When IrCl on Al/Ir-terminated IrAl(110) is calculated with rev-vdW-DF2, the d(Ir_ads–Al_surf), shortest is 2.36 Å, the shortest bond between an Ir atom of the adsorbate and an Ir atom of the surface is 2.64 Å and the intra-adsorbate Ir–Cl bond length is 2.21 Å.